compound; symmetry; case; method; remark; result; lab value
Ta6MoW4Ru; Imm2, #44; -; PBEsol; -; density of states within about 0.4 eV of the Fermi energy 0.544 states/eV per atom; -
ScInTa2O8; P2, #3; -; DD-PBE0; -; computed minimum vertical band gap 5.646 eV; -
NaLi2MoO4; P-42_1m, #113; -; LAK; -; "density of states within about 0.4 eV of the Fermi energy 0.177 states/eV per atom; spin polarization around the Fermi energy 85.03 %; largest atomic spin magnetic moment 0.899 Bohr magnetons"; -
3R-MoSe2; -; +2% [0001] uniaxial strain, lateral dimensions fixed; HSE06+D3; -; "computed minimum vertical band gap 2.042 eV; orientationally averaged effective hole mass (harmonic average) 0.938 m_e"; "MoSe2 (phase not stated): hole mass 0.67 m_e (monolayer, spin-resolved, lighter of two spin-split valence bands); unstrained MoSe2 (P63/mmc): smallest direct gap 1.57 eV (300 K, A exciton transition energy, exciton binding not added)"
C4H8N2O2Se; P-1, #2; -; r2SCAN+rVV10; -; atomic volume 9 Å3/atom; -
Mg3VO4; Cmmm, #65; -; PBEsol; -; magnetic moment 0.0 μB/atom; -
AsFCl2; Cm; -; PET-MAD-S 1.6+D3(BJ) (machine-learned potential); doubtful: it relaxed to a cell whose proportions differ from the given one's by over 8%; "polycrystalline shear modulus in the Voigt-Reuss-Hill approximation 3.75 GPa; isotropic Young's modulus in the Voigt–Reuss–Hill (VRH) scheme 9.67 GPa; Poisson's ratio (Voigt–Reuss–Hill average) 0.290"; -
PuMn2; P6_3/mmc, #194; -; PBEsol+SOC; doubtful: the run may have ended in a false, metastable or unconverged electronic or spin state; "density of states within about 0.4 eV of the Fermi energy 2.464 states/eV per atom; largest atomic spin magnetic moment 0.377 Bohr magnetons; maximum on-site orbital magnetic moment (absolute value) 0.198 Bohr magnetons"; -